{"compound": "reaction AlH3(N(CH3)3)* → AlH2(N(CH3)3)* + H* on Ir(111) precovered with 11.6 F per nm²", "system": "1.03 nm² surface supercell", "method": "harmonic transition-state theory on optB88-vdW//rev-vdW-DF2", "remark": "the same calculation in rev-vdW-DF2 missed its lab check on clean surfaces' barriers; the saddle has no imaginary mode on a rigid slab; may be too fast, as any rise to the separated fragments isn't counted", "decadic logarithm of the reactive sticking coefficient at 300 °C in the absence of blocking by the layer": 0.0}
{"compound": "reaction Ru(cymene)(tmm)* → Ru(CH2C(CH)CH2)(cymene)* + H* on Ru(0001) precovered with 5.0 H per nm²", "system": "1.59 nm² cell, cymene: p-cymene, tmm: trimethylenemethane", "method": "harmonic transition-state theory on optB88-vdW//rev-vdW-DF2", "remark": "the same calculation in rev-vdW-DF2 missed its lab check on clean surfaces' barriers; the search may have missed a lower arrangement of the layer; any barrier to entering the layer is left out; may be too fast, as any rise to the separated fragments isn't counted", "decadic logarithm of the reactive sticking coefficient at 300 °C in the absence of blocking by the layer": 0.0}
{"compound": "elementary step BH₃* → BH₂* + H* on O-covered Mo(110) with 8.0 preadsorbed O atoms per nm²", "system": "1.12 nm² surface supercell", "method": "harmonic transition-state theory on r2SCAN+rVV10//rev-vdW-DF2", "remark": "the same calculation in rev-vdW-DF2 missed its lab check on clean surfaces' barriers; any barrier to entering the layer is left out", "decadic logarithm of the reactive sticking coefficient at 300 °C in the absence of blocking by the layer": 0.0}
{"compound": "reaction Cu(acac)2* → Cu(acac)* + acac* on Al-terminated θ-CuAl2(001) precovered with 5.5 C2H5 per nm²", "system": "1.83 nm² cell, acac: acetylacetonate", "method": "harmonic transition-state theory on rev-vdW-DF2", "remark": "this method missed its lab check on clean surfaces' barriers; the surface itself rearranges; the layer rearranges into a higher form than its reference, and a lower one may exist; getting through the layer probably has a higher barrier; may be too fast, as any rise to the separated fragments isn't counted", "decadic logarithm of the reactive sticking coefficient at 300 °C in the absence of blocking by the layer": -2.7}
{"compound": "reaction Mo(CO)6* → Mo(CO)5* + CO* on Si-terminated tetragonal MoSi2(112) precovered with 15.7 Si per nm²", "system": "1.65 nm² surface supercell", "method": "harmonic transition-state theory on optB88-vdW//rev-vdW-DF2", "remark": "the same calculation in rev-vdW-DF2 missed its lab check on clean surfaces' barriers; the barrier may be far too high, as the path may not begin at the reactant's lowest pose; the surface itself rearranges; the layer rearranges into a lower form than its reference; the search may have missed a lower arrangement of the layer; the layer is metastable; the barrier may be far too high, as the top wasn't joined to the reactant; no saddle, as the path falls straight to the products", "log10 of the reaction probability per gas-surface collision at 300 °C": 0.0}
{"compound": "bond scission of adsorbed SiH₂Cl₂ that gives SiH₂Cl* and Cl* on rhodium (211)", "method": "harmonic transition-state theory on RPBE//rev-vdW-DF2", "remark": "it probably has a faster way to split; the saddle is mainly another motion than the bond's breaking; further bonds break past the saddle", "log10 of the reaction probability per gas-surface collision at 300 °C": -5.6}